DFT results

monoclinic MgCdHgZnS4 (#6); HSE06 hybrid DFT; computed energy gap: 2.24 eV